First-principles data

P on Si's site next to P on Si's site in Si2N2O in Cmc21 (charge 0, atom: N with 1 P at 1.53 Å and 1 Si at 1.66 Å, 1.5 Å from the defect) was studied in r2SCAN, where its ground-state Bader charge of N equals -2.14 e and its N Bader charge variation ΔQ with respect to the perfect lattice equals 0.17 e.

Within r2SCAN, Cd on Ga's site next to a vacancy of N in wurtzite GaN in P63mc (charge 0) (remark: the vacancy's electrons may be shared out unevenly) is found to have a ⟨q_Bader⟩ over 2 N atoms at 3.6 Å from the defect centre of -1.60 e and a ⟨q_Bader⟩ over 2 N atoms at 3.8 Å from the defect centre of -1.60 e.

An N atom (in a molecule with no bond to the surface; bonded to 2 C and Mo; one of 4 alike) of intact adsorbed Mo(NMe2)4 on α-cristobalite SiO₂(101) surface with 4.9 single silanol groups per nm² (adsorbate coverage of 0.61 per nm²) was studied in r2SCAN on r2SCAN+rVV10 geometries, where its ground-state Bader charge of N equals -1.17 e, its atoms-in-molecules (AIM) charge on N with the core vacancy present and its charge counted equals -1.16 e, its extra electrons in the adsorbate's Bader volumes with the core hole relative to the ground state (overestimate of charge transfer) equals 0.06 and its peak-to-peak variation of the initial-state nitrogen 1s shift among like atoms equals 0.25 eV.

Within r2SCAN on r2SCAN+rVV10 geometries, a surface N atom (bonded to 5 Ti, and to C of the adsorbate; 0.1 Å below the adsorbate-free surface's top heavy atom) beside intact adsorbed CF on bare TiN (100) substrate (adsorbate coverage of 0.86 per nm²) (remark: at best metastable, as a reacted form is lower) is found to have a ground-state Bader charge of N of -1.69 e and an atoms-in-molecules (AIM) charge on N with the core vacancy present and its charge counted of -1.44 e.

Within r2SCAN, a Ca–Sc defect pair (Ca_Al–Sc_Al) in wurtzite aluminum nitride (net charge -1 e) is found to have a net atomic charge from Bader analysis for one N atom 3.1 Å from the center of the defect of -2.26 e, a net atomic charge from Bader analysis for one N atom 3.2 Å from the center of the defect of -2.26 e, a net atomic charge from Bader analysis for one N atom 3.6 Å from the center of the defect of -2.32 e, a net atomic charge from Bader analysis for one Al atom 3.8 Å from the center of the defect of 2.39 e, a net atomic charge from Bader analysis for one Al atom 4.1 Å from the center of the defect of 2.40 e and a net atomic charge from Bader analysis for one N atom 4.3 Å from the center of the defect of -2.40 e.

Within r2SCAN, a C–O defect pair (C_N–O_N) in hexagonal boron nitride (at the experimental lattice parameters, charge state 0) is found to have a ⟨q_Bader⟩ over 2 N atoms at 3.3 Å from the defect centre of -2.22 e, a ⟨q_Bader⟩ over 2 N atoms at 3.4 Å from the defect centre of -2.22 e, a net atomic charge from Bader analysis for one N atom 3.7 Å from the center of the defect of -2.22 e, a net atomic charge from Bader analysis for one N atom 3.8 Å from the center of the defect of -2.22 e and a net atomic charge from Bader analysis for one B atom 4.0 Å from the center of the defect of 2.22 e.

An N atom (bonded to H, C and Si) of intact adsorbed SiH2(NHtBu)2 on bare TiSi₂ (001) substrate (C54 phase) (adsorbate coverage of 0.64 per nm²) was studied in r2SCAN on r2SCAN+rVV10 geometries (remark: the thin slab distorts; the surface is metastable, as it has a lower form; at best metastable, as a reacted form is lower), where its ground-state Bader charge of N equals -1.53 e, its atoms-in-molecules (AIM) charge on N with the core vacancy present and its charge counted equals -1.36 e and its extra electrons in the adsorbate's Bader volumes with the core hole relative to the ground state (overestimate of charge transfer) equals 0.66.

Within r2SCAN on r2SCAN+rVV10 geometries, an N atom (in FN; bonded to F, and to As and Ga of the surface) of reacted NF3 (split into FN (on As and Ga) and 2 × F (on Ga)) on bare GaAs (110) substrate (adsorbate coverage of 0.74 per nm²) (remark: other products may be lower) is found to have a ground-state Bader charge of N of -0.53 e.

Within r2SCAN on r2SCAN+rVV10 geometries, an N atom (bonded to 2 H and C, and to Ir of the surface) of intact adsorbed tBuNH2 on clean Ir(111) surface (adsorbate coverage of 0.98 per nm²) is found to have a ground-state Bader charge of N of -1.10 e, an atoms-in-molecules (AIM) charge on N with the core vacancy present and its charge counted of -1.24 e and an extra electrons in the adsorbate's Bader volumes with the core hole relative to the ground state (overestimate of charge transfer) of 0.49.

Within r2SCAN on r2SCAN+rVV10 geometries, an N atom (in C8H25HfN4; bonded to H, 2 C and Hf; donating an H bond to O) of reacted Hf(NMe2)4 (turned into C8H25HfN4 (with H from the slab, on O)) on hydroxylated wurtzite ZnO(10-10), with 3.0 terminal OH, 3.0 bridging OH and 3.0 H2O per nm² (coverage 0.75 per nm²) (remark: other products may be lower) is found to have a ground-state Bader charge of N of -1.24 e, an atoms-in-molecules (AIM) charge on N with the core vacancy present and its charge counted of -1.21 e and an extra electrons in the adsorbate's Bader volumes with the core hole relative to the ground state (overestimate of charge transfer) of 0.12.